r²SCAN+rVV10 predicts that KNbV2O8 [Cmcm, orthorhombic] has an E_f of -2.65 eV atom⁻¹.